clean TiN(100) vs. a-SiO$_2$ with 4.1 OH/nm², initial uptake of WF6 after the inhibitor acetic acid (100 Pa; a full layer wherever it stays), precursor gas at 10 Pa / transition-state theory on r²SCAN+rVV10 (no better than guessing on published processes) (remark: this method missed its lab check on sticking probabilities; first steps on ideal surfaces, not a film's selectivity; one patch of a glass that a learned potential made; the limits are for a further step that takes 1 s or no time; the slab has a lower form; this approach missed its lab check on selectivity; uptake on TiN(100) is rough) / lower-bound log₁₀ uptake-rate ratio, TiN(100)/SiO$_2$, at 250 °C 1.1 / upper limit of log10 of the uptake rate on TiN(100) over that on SiO$_2$ at 250 °C 14.4